Calculated properties

Compound  Space group  System  Functional  Magnetic moment per atom [μB/atom]
orthorhombic Al8Co3Pt5  #47  -  r²SCAN  0.20
rhombohedral Co2RhPt  #166  -  LDA  1.16
FeCr2Te4  Fd-3m  -  PBEsol  0.35
hexagonal FeAs (iron arsenide)  #194  started as P63/mmc  AM05  0.46
L12 NiFe3  -  -  LDA  1.32
rhombohedral SbFeO3  #161  +1% biaxial strain in the (0001) plane, other dimensions held  PBEsol  0.00
monoclinic MnCo4SbO8  #12  -  r²SCAN  0.29
hexagonal MoWV2S8  #187  +0.75% biaxial strain in the (0001) plane  RPBE  0.13
cubic Cd2Co3C  #212  -  PBE  0.35
tetragonal SnMnIn2Te4  #121  +0.8% biaxial strain in the (001) plane  LDA  0.00
trigonal Fe2AsBr  #156  at 4 GPa  r²SCAN  0.07
WVS4  P-6m2  on the lattice of WMoS4  PBEsol  0.11